crystal; case; theory; remark; result
AlH(CH3)2 adsorbed on Al-terminated Al3Ti(110) precovered with 6.4 I per nm²; 1.4 nm² cell; rev-vdW-DF2; "the surface itself rearranges; the layer rearranges into a lower form than its reference; an adsorbed state may be short-lived; the layer has a lower arrangement that the search missed"; "shortest bond from adsorbate H to surface Al 1.76 Å; Al-C bond length within the adsorbate 1.96 Å; Al-H bond length within the adsorbate 1.74 Å"
clean monoclinic ZrO2(-111) surface; "etch step *OH + *OH → *O + H2O(g) (H2O forming from OH and a neighbouring OH; once the site has reacted with 2 HF), 1.33 nm² surface cell"; ωB97M-V//r2SCAN+rVV10; "not checked against measurements; the initial surface may have a lower form"; "activation barrier 1.70 eV; reverse barrier (from the adsorbed products) 0.59 eV"
a shorted capacitor of polar (Pca21) ZrO2 (001) between W(110) electrodes; 8 cation planes thick, bcc W strained to fit the film, abrupt single-domain model, polarization counted from cubic fluorite, with 1/2 O added and 1/2 H added for each outermost cation at its top interface, at the bottom electrode; LDA on r2SCAN+rVV10 geometries; "the same calculation in r2SCAN+rVV10 missed its lab check; includes any change in the interface's bonding"; change in the electron barrier on polarization switching (pointing away from the electrode minus toward it) -0.30 eV
a Si dangling bond (backed by three N) with As in place of the Si near the interface of SiO2 on Si3N4; 6.8 Å into the amorphous Si3N4 from interface 1; HISS; "one site in one model; a metastable level in HSE06; the same calculation in HSE06 missed its lab check"; "transition level above valence band of amorphous Si3N4 (+2/+1) 1.39 eV; transition level above valence band of amorphous Si3N4 (0/-1) 3.74 eV; transition level above valence band of amorphous Si3N4 (-1/-2) 3.71 eV"